With r²SCAN+U, at the ground state's structure, we obtain for NaY2Al3Hf2O12 (I4_1/acd, #142) an estimated energy of the trivalent cerium 5d state below the bottom of the conduction band of 0.87 eV.